Calculated properties

## LaGe on O-terminated diamond(110)
r2SCAN results
interfacial energy γ: -5.48 J/m2

## TaPt₃/AlGaN₂(000-1) interface
r2SCAN results
interfacial energy γ: 2.25 J/m2

## ZrOs2 on GaSb(110)
r2SCAN results
interfacial energy γ: 0.73 J/m2

## RhSn₂/zinc oxide (10-10) interface
r2SCAN results
interfacial energy γ: 1.02 J/m2

## Zr on GaAs(110)
r2SCAN results
interfacial energy γ: -1.57 J/m2

## Y5Sn3 on GaP(001)
r2SCAN results
interfacial energy γ: -0.46 J/m2

## CuAl/zinc sulfide (001) interface
r2SCAN results
interfacial energy γ: 0.72 J/m2

## lithium/AlGaAs₂(001) interface
r2SCAN results
interfacial energy γ: -2.17 J/m2

## VPt₂/silicon(111) interface
r2SCAN results
interfacial energy γ: -0.51 J/m2

## pentatitanium trisilicide/silicon(111) interface, with Mg segregation
r2SCAN results
interfacial energy γ: 0.94 J/m2

## Er₃Si₅/silicon(111) interface, with Sn segregation
r2SCAN results
interfacial energy γ: 0.42 J/m2

## erbium antimonide/InGaP₂(110) interface
r2SCAN results
interfacial energy γ: 0.34 J/m2

## cobalt distannide/4H-SiC(000-1) interface
r2SCAN results
interfacial energy γ: 1.24 J/m2

## ScNiGa₂/AlGaN₂(0001) interface
r2SCAN results
interfacial energy γ: 0.57 J/m2

## tungsten carbide/InGaP₂(001) interface
r2SCAN results
interfacial energy γ: 2.12 J/m2

## TiNi₂Ga/gallium nitride (000-1) interface
r2SCAN results
interfacial energy γ: 0.84 J/m2